EAM (force field) gives the (11-20) surface plane of Pd-Au compound PdAu (space group P-6m2, No. 187) (d_slab = 7.0 Å) an E_surf of 1.42 J m-2.